DFT results

Calculations on Nd5Fe4Ni15B6 in P6/mmm with DFT-r2SCAN yield a crystallographic density Dx of 8.23 g cm⁻³, a signed distance to the hull of all other phases (positive above) of 75 meV atom⁻¹ and a density of states at the Fermi level of 0.64 per eV per atom.